Simulation summary

At the r2SCAN+rVV10 level, a gain peak (mostly the Si-H stretch of SiH bonded to three Si; the higher in wavenumber of 2 such) in the infrared difference spectrum (after less before, reacting groups only, field normal to the surface, 20 cm-1 line width) of the step BH3(g) → BH2* + H* (at two bonded surface atoms (bare Si and bare Si)) on otherwise H-terminated Si(110) (1.3 nm² per periodic cell) (remark: the product may have lower forms) shows a harmonic frequency of 2180 cm^-1.